Computed values

Crystal, Space group, System, Theory, Remark, Result
diamond cubic Si, #227, "Sn–S complex (Sn_{Si}–S_{Si}), net spin 1 μB at charge +1 and 0 μB at charge 0", DD-r²SCAN, "from an extrapolated curve; such barriers missed their lab check, and real ones can be far lower", classical capture barrier from the configuration-coordinate curves (electron capture at charge +1) 1.33 eV
Ru, #194, "in uniaxial strain normal to (10-10), lateral lattice held", DFT-PBEsol, past the first instability in r2SCAN, true tensile stress (at 15% tensile strain) 49.6 GPa; true tensile stress (at 18% tensile strain) 51.7 GPa; true tensile stress (at 21% tensile strain) 51.9 GPa; true tensile stress (at 24% tensile strain) 50.8 GPa
amorphous In-Ga-Zn oxide (In:Ga:Zn = 2:1:1), -, "Ga atom (neighbours O at 1.83, 1.86 and 1.95 Å; H at 1.57 Å; nearest metal In at 3.02 Å; 1.57 Å from the defect) at interstitial H (charge -1; as H on metal; nearest metals Ga at 1.6 Å, Zn at 2.4 Å, In at 2.7 Å, In at 3.3 Å and In at 3.3 Å)", r²SCAN ΔSCF, "not checked against measurements; a learned potential made the glass; usually not the lowest form at this charge; without the cell's charged background, about 0.2 eV higher per unit of positive charge", core-level Ga 2p binding-energy shift (relative to its element's mean in the defect-free film) -0.10 eV
β-Si3N4, -, "H–Ti complex (H_{i}–Ti_{Si}), charge 0, Cs symmetry, local vibrational mode: the 3rd highest of 3, mostly of atoms other than the defect's H, in a phonon gap", DFT-r2SCAN, "its lab check passed, but had no case like this", isotope shift of the harmonic wavenumber (¹⁵N in place of ¹⁴N at an N 1.03 Å from the defect's H) -13.2 cm-1
surface reaction N2H4(ads) + Cl(ads) → NH2NH(ads) + HCl(ads) on Mo(110) bearing 5.3 preadsorbed Cl per nm², -, 1.12 nm² cell, optB88-vdW//rev-vdW-DF2, "the same calculation in rev-vdW-DF2 missed its lab check on clean surfaces' barriers; the layer rearranges into a higher form than its reference, and a lower one may exist", activation barrier from the separately adsorbed reactants 1.36 eV
"Ga,F-codoped polar orthorhombic ZrO2 (Pca2₁) with Ga on 12.5% of cation sites and F on 6.25% of anion sites", -, "stress-free, one quasi-random Zr28Ga4O60F4 cell, single domain, axis 1 the long one and 3 along the polarization as counted from fluorite", DFT-r2SCAN, not checked against measurements; functionals disagree widely, "piezoelectric constant d33,f of a clamped film (along c) -3.64 pm/V"
"AlMe3 adsorbed on fluorinated hexagonal La2O3(0001), with 15.0 F per nm²", -, "coverage 0.83 per nm², intact", r²SCAN+rVV10, "not checked against measurements; one of several forms of this termination; counts from the monomer, though the vapour can be largely dimers; the surface is metastable, as it has a lower form", adsorption energy (negative if bound) -1.46 eV
electron attachment to an isolated SeO(OH)2 molecule with dissociation into neutral SeO(OH) and the OH⁻ anion, -, -, r²SCAN-D4//ωB97X-D3(BJ), not checked against measurements, thermochemical threshold energy at 0 K 1.14 eV